{"compound": "ScGa2", "space_group": "Imma", "method": "DFT (r2SCAN)", "vF,rms [×10⁶ m/s]": 0.49, "ω_log [meV]": 17, "α²F(ω)/ω-weighted RMS phonon energy [meV]": 20, "product λ⟨ω²⟩ of electron-phonon coupling strength and mean-square phonon energy [meV²]": 170, "phonon energy at which the cumulative electron-phonon coupling λ(ω) reaches half its total [meV]": 18, "ħω_max [meV]": 32}